Simulation summary

clean (100) surface of MgO, surface Mg atom (bonded to 5 O, and to Si of the adsorbate; 0.1 Å above the adsorbate-free surface's top heavy atom) beside the adsorbed product of the step Si2Cl6 → SiCl3* + SiCl3* (SiCl3 = trichlorosilyl), adsorption density 0.71 nm⁻²; HSE06 ΔSCF on r²SCAN+rVV10 geometries (remark: its lab check passed, but had no case like this; its calibration, in a metal, may not carry over; the product may have lower forms); Mg 2p3/2 BE (vs. E$_{vac}$ of the adsorbate-free surface, one-point calibration to experiment): 53.78 eV